First-principles data

When an O vacancy near the interface of orthorhombic HfO2(100) on amorphous SiO2 (1.8 Å into the orthorhombic HfO2 from interface 1, at a site bonded to 3 Hf) is calculated with TASK (remark: one site in one model; a metastable level in HSE06; the defect moves or rebonds away from this site; the same calculation in HSE06 missed its lab check), the transition level above valence band of orthorhombic HfO2 (+2/+1) is 5.52 eV and the transition level above valence band of orthorhombic HfO2 (+2/-2) is 4.55 eV.